DFT results

Ag2Zn3Al2 (space group C2/m, monoclinic) by SOGGA => mean density of states in a window of roughly ±0.4 eV centred on E_F 0.327 states/eV per atom
Pt3Sn4 (space group R-3m, rhombohedral) by DFT-HSE06 => mean density of states in a window of roughly ±0.4 eV centred on E_F 0.275 states/eV per atom
Nb5Si3 (space group P63/mcm) by BLYP => mean density of states in a window of roughly ±0.4 eV centred on E_F 0.727 states/eV per atom
WMo7 (space group P4/mmm, tetragonal), neutral Mo antisite on the W site (MoW), 32 atoms/cell by DFT-PBEsol => mean density of states in a window of roughly ±0.4 eV centred on E_F 0.663 states/eV per atom
In4Sb3Se (space group I-42m, tetragonal), neutral Se vacancy (VSe), 32 atoms/cell by DFT-HSE06 => mean density of states in a window of roughly ±0.4 eV centred on E_F 0.142 states/eV per atom
Ti2Co3Ni4Al5 (space group P4mm, tetragonal), Ir substitutional on Co (IrCo) (site 2 of 3), 16.7% Ir doping by AM05 => mean density of states in a window of roughly ±0.4 eV centred on E_F 0.707 states/eV per atom
TaMo (space group I4/mmm, tetragonal), Nb substitutional on Ta (NbTa) (8-fold site), substitution level 1/16 by r2SCAN+SOC => mean density of states in a window of roughly ±0.4 eV centred on E_F 0.649 states/eV per atom
In5S7 (space group C2/m, monoclinic) by r2SCAN+SOC => mean density of states in a window of roughly ±0.4 eV centred on E_F 0.144 states/eV per atom
Mg8In (space group I4/mmm), neutral Mg vacancy (next to 1 In and 11 Mg), 27-atom cell by r2SCAN+SOC => mean density of states in a window of roughly ±0.4 eV centred on E_F 0.397 states/eV per atom
VNi2Al (space group Fm-3m), Zn substituting for Al, 1 in 8 by DFT-r2SCAN => mean density of states in a window of roughly ±0.4 eV centred on E_F 0.926 states/eV per atom
Ca2Pd3Bi (space group R-3m, rhombohedral), neutral Pd antisite on the Bi site (PdBi), 24 atoms/cell by DFT-r2SCAN => mean density of states in a window of roughly ±0.4 eV centred on E_F 0.400 states/eV per atom
Ge7Si5C2 (space group R3m, rhombohedral), neutral Ge vacancy (VGe) (site 7 of 7), 42 atoms/cell by DFT (LDA) => mean density of states in a window of roughly ±0.4 eV centred on E_F 0.180 states/eV per atom
LaIrAl (space group P-62m, hexagonal), Ga substitutional on Al (GaAl), 16.7% Ga doping by DFT-r2SCAN => mean density of states in a window of roughly ±0.4 eV centred on E_F 0.650 states/eV per atom
Zr4RhCu3 (space group R-3m), Au substituting for Rh, 1 in 4 by HSEsol => mean density of states in a window of roughly ±0.4 eV centred on E_F 0.682 states/eV per atom
Sn5Te7 (space group P-3m1, trigonal) by LDA (VWN) => mean density of states in a window of roughly ±0.4 eV centred on E_F 0.545 states/eV per atom
CrPt12Sn3 (space group P4/mmm, tetragonal), Ir substitutional on Pt (IrPt) (site 2 of 5), substitution level 1/24 by DFT-r2SCAN => mean density of states in a window of roughly ±0.4 eV centred on E_F 0.668 states/eV per atom, spin polarisation of the electronic states near the Fermi level 32.82 %, M_tot per cell 6.251 μ_B, highest spin moment of any atom 3.305 μ_B
La2PtAl (space group R3m, rhombohedral), Sn substitutional on Al (SnAl), substitution level 1/8 by DFT-r2SCAN => mean density of states in a window of roughly ±0.4 eV centred on E_F 0.704 states/eV per atom
PtNi3Al4 (space group I4/mmm, tetragonal) by optB88-vdW => mean density of states in a window of roughly ±0.4 eV centred on E_F 0.418 states/eV per atom
YZrZn (space group Cmcm), Hf substituting for Zr, 1 in 12 by AM05 => mean density of states in a window of roughly ±0.4 eV centred on E_F 0.870 states/eV per atom
BaRh6Si4 (space group P-6m2, hexagonal), Ge substitutional on Si (GeSi) (9-fold site), substitution level 1/12 by optB88-vdW => mean density of states in a window of roughly ±0.4 eV centred on E_F 0.388 states/eV per atom
HfTiRu (space group Cmcm, orthorhombic) by DFT-r2SCAN => mean density of states in a window of roughly ±0.4 eV centred on E_F 0.940 states/eV per atom, energy relative to the composition-weighted average of Hf2Ru and Ti2Ru in their I4/mmm forms 29.10 meV atom⁻¹
Ge2SbTe3 (space group P21/m, monoclinic) by DFT-HSE06 => mean density of states in a window of roughly ±0.4 eV centred on E_F 0.213 states/eV per atom
TaWMo4P6 (space group P1, triclinic), neutral P vacancy (VP) (site 1 of 2), 36 atoms/cell by DFT-r2SCAN => mean density of states in a window of roughly ±0.4 eV centred on E_F 0.496 states/eV per atom
CuCo2Ge2 (space group P2/c, monoclinic) by r2SCAN+rVV10 => mean density of states in a window of roughly ±0.4 eV centred on E_F 0.457 states/eV per atom, spin polarisation of the electronic states near the Fermi level -4.15 %, highest spin moment of any atom 0.765 μ_B